DFT results

| crystal | symmetry | functional | density [g/cm³] | energy above competing phases [meV/atom] |
|---|---|---|---|---|
| LiCoPO4 | Pna21 | r²SCAN+U | 3.20 | -6 |
| LuMoI2Cl4 | Pmma | r²SCAN+U | 3.94 | 53 |